crystal  symmetry  method  bulk modulus [GPa]
CaTi2O5  Pmmn  r²SCAN+rVV10  71